Calculated properties

Cu2CdSiS4 (I-42m, tetragonal) by DFT (r2SCAN) -> mean longitudinal optical phonon energy 32 meV
InTeCl (P21/c) by r2SCAN+rVV10 and r2SCAN -> mean longitudinal optical phonon energy 17 meV
Ca2ZnAsN (P21/m, monoclinic) by DFT (r2SCAN) -> mean longitudinal optical phonon energy 41 meV
CaYCuSeS2 (Cmcm) by DFT (r2SCAN) -> mean longitudinal optical phonon energy 33 meV
barium aluminum niobium oxide Ba2AlNbO6 (Fm-3m, cubic) by DFT (r2SCAN) -> mean longitudinal optical phonon energy 79 meV
LaNiBi intermetallic (F-43m, cubic) by DFT (r2SCAN) -> mean longitudinal optical phonon energy 16 meV
hafnium titanium platinum antimonide Hf2TiPt4Sb4 (I-42m, tetragonal) by DFT (r2SCAN) -> mean longitudinal optical phonon energy 24 meV
barium copper vanadium sulfide Ba2Cu3VS6 (C2/c, monoclinic) by DFT (r2SCAN) -> mean longitudinal optical phonon energy 17 meV
rubidium terbium selenide RbTbSe2 (R-3m, rhombohedral) by r2SCAN+rVV10 and r2SCAN -> mean longitudinal optical phonon energy 24 meV
LaOBr (P4/nmm) by DFT (r2SCAN) -> mean longitudinal optical phonon energy 40 meV
ThP2S6 (P42/m) by r2SCAN+rVV10 and r2SCAN -> mean longitudinal optical phonon energy 31 meV
Na2TiOS2 (P21/c, monoclinic) by DFT (r2SCAN) -> mean longitudinal optical phonon energy 44 meV